Computed values

Formula & Space group & Functional & Volume [Å³ per atom] \\
\hline
Ag$_{4}$CdN$_{2}$ & R-3m, rhombohedral & r²SCAN & 16.8 \\